Computed values

| Compound | Space group | Case | experiment | Theory | Remark | E_form [eV atom⁻¹] |
|---|---|---|---|---|---|---|
| PdHF6 | C2/m | - | - | rMS-RPBEl | doubtful: it includes the strain energy of another functional's geometry | -0.93 |
| FeCoAl | I4mm | - | - | WC | - | -0.29 |
| Al4CoNiPt2 | #65 | - | - | DFT-r2SCAN | - | -0.80 |
| MnPd9Ta2 | #123 | - | - | PET-OMat-S (machine-learned potential) | - | -0.42 |
| scheelite-type BaO4W | #88 | initial space group I41/a | formation enthalpy = -407.7 kcal/mol (298 K) | DFT-PBEsol | - | -2.70 |
| MgSn2O3 | P4mm | - | - | r2SCAN+D3(BJ) | - | -1.78 |
| Co3Fe2Pd2 | #160 | - | - | SevenNet-0 (machine-learned potential) | - | 0.07 |
| Mo3Se2Te4 | #187 | - | - | DFT (LDA) | doubtful: it includes the strain energy of another functional's geometry | -0.39 |
| CH3GeNO | #62 | - | - | r2SCAN+rVV10 | - | -0.22 |
| 6H-CSi | - | P63mc configuration 1 prior to optimization | formation enthalpy = -65.2 kJ/mol (6H, 298 K) | PET-OMAD-S (machine-learned potential) | - | -0.27 |
| Cr4GaMo | #216 | - | - | optPBE-vdW | - | 0.05 |
| 4Hc-Se2Ta | - | - | - | DFT (LDA) | doubtful: it includes the strain energy of another functional's geometry | -0.83 |
| LuO4Y | #8 | - | - | DFT-PBEsol | - | -3.07 |
| Al8Ge | #139 | - | - | DFT-r2SCAN | - | 0.07 |
| C6Si5Zr | #115 | - | - | SCAN | doubtful: it includes the strain energy of another functional's geometry | -0.20 |
| Pd2ZnZr | #194 | - | - | DFT (LDA) | - | -0.72 |
| CrV2MoN4 | P3m1 | P3m1 order with 4% unlike pairs | - | DFT-PBEsol | - | -1.02 |
| Ta5Ag3 | Cmm2 | - | - | DFT-PBEsol | - | 0.15 |
| AsB3N2 | #155 | - | - | r2SCAN+rVV10 | - | -0.58 |
| In2NTi6 | #164 | - | - | PET-OMAD-S (machine-learned potential) | - | -0.65 |
| Ba2InPSb | #11 | - | - | DFT-PBEsol | - | -0.82 |
| AlCo2Ru2Ti2Zn | #115 | - | - | SevenNet-0 (machine-learned potential) | - | -0.59 |
| Ag3HgTi4Zr4 | #107 | - | - | DFT-r2SCAN | - | -0.08 |
| BrHf2IN2 | #25 | - | - | PET-OMAD-S+D3(BJ) (machine-learned potential) | - | -1.81 |